Calculated properties

| Formula | Case | Method | Remark | Initial-state As 3d binding energy shift due to the defect, for a single atom 2.4 Å from the defect centre [eV] | Initial-state Ga 2p binding energy shift due to the defect, for a single atom 2.5 Å from the defect centre [eV] | Initial-state In 3d binding energy shift due to the defect, for a single atom 2.5 Å from the defect centre [eV] | Initial-state As 3d binding energy shift due to the defect, for a single atom 3.6 Å from the defect centre [eV] | Initial-state In 3d binding energy shift due to the defect, for a single atom 3.8 Å from the defect centre [eV] | Initial-state As 3d binding energy shift due to the defect, for a single atom 3.9 Å from the defect centre [eV] |
|---|---|---|---|---|---|---|---|---|---|
| Al$_2$O$_3$ on In$_{0.5}$Ga$_{0.5}$As(001) (As-term.) | As dangling bond (backed by one As, one Ga and one In) with S in place of the As (charge 0; 1.3 Å into the In0.5Ga0.5As from the interface; nearest its centre are S at 0.0 Å, As at 2.4 Å and Ga at 2.5 Å) in a stack | PBEsol on HSE06 geometries | atoms' shifts narrowly missed their lab check; one small model of the interface; the alloy is an ordered stand-in | 0.32 | 0.03 | 0.06 | 0.01 | 0.02 | 0.00 |